Calculations on RbCr5Te4Se4 [C2/m] with r²SCAN fit to orders yield a spin-wave bandwidth from exchange constants fitted to magnetic orderings of 92 meV, a Curie–Weiss temperature Θ$_{CW}$ from exchange parameters fitted to magnetic orderings of 334 K and a spin-wave stiffness D from energy mapping of 102 meV Å².

Calculations on FeNaCl$_{4}$ [#19] with r²SCAN+U+rVV10 fit to orders yield a spin-wave bandwidth from exchange constants fitted to magnetic orderings of 2 meV, a Curie–Weiss temperature Θ$_{CW}$ from exchange parameters fitted to magnetic orderings of -11 K and a spin-wave velocity v$_{sw}$ from exchange constants fitted to different magnetic orders of 0.8 km/s.

Calculations on CrKI$_{3}$ [#62] with r²SCAN fit to orders yield a spin-wave bandwidth from exchange constants fitted to magnetic orderings of 85 meV, a Curie–Weiss temperature Θ$_{CW}$ from exchange parameters fitted to magnetic orderings of 329 K and a spin-wave stiffness D from energy mapping of 208 meV Å².

With r²SCAN+U+rVV10 fit to orders, we obtain for MnNaCl$_{3}$ [#148] a spin-wave bandwidth from exchange constants fitted to magnetic orderings of 3 meV, a Curie–Weiss temperature Θ$_{CW}$ from exchange parameters fitted to magnetic orderings of 13 K and a spin-wave velocity v$_{sw}$ from exchange constants fitted to different magnetic orders of 0.2 km/s. Experimentally, MnNaCl3 (R-3) has a Curie-Weiss temperature of 0 K (ilmenite type, single crystal, Curie-Weiss fit above 60 K, magnetic susceptibility).

Calculations on Tl2MnCl5 [P4/mmm] with r²SCAN+U fit to orders yield a spin-wave bandwidth from exchange constants fitted to magnetic orderings of 29 meV, a Curie–Weiss temperature Θ$_{CW}$ from exchange parameters fitted to magnetic orderings of -223 K, a spin-wave velocity v$_{sw}$ from exchange constants fitted to different magnetic orders of 21.3 km/s and a mean-field Néel temperature T_N from energy mapping of 223 K.

Calculations on FeIrF6 [R-3] with r²SCAN+U fit to orders yield a spin-wave bandwidth from exchange constants fitted to magnetic orderings of 2 meV, a Curie–Weiss temperature Θ$_{CW}$ from exchange parameters fitted to magnetic orderings of 10 K and a spin-wave stiffness D from energy mapping of 6 meV Å².

With r²SCAN+rVV10 fit to orders, we obtain for CoF$_{2}$ [#136] a spin-wave bandwidth from exchange constants fitted to magnetic orderings of 10 meV, a Curie–Weiss temperature Θ$_{CW}$ from exchange parameters fitted to magnetic orderings of -75 K and a spin-wave velocity v$_{sw}$ from exchange constants fitted to different magnetic orders of 3.2 km/s. As measured, CoF2 (P42/mnm) has a Curie-Weiss temperature of -50 K (rutile, Curie-Weiss fit above about 50 K).

With r²SCAN+U fit to orders, we obtain for pyrochlore In$_{2}$Mn$_{2}$O$_{7}$ a spin-wave bandwidth from exchange constants fitted to magnetic orderings of 44 meV and a spin-wave stiffness D from energy mapping of 72 meV Å².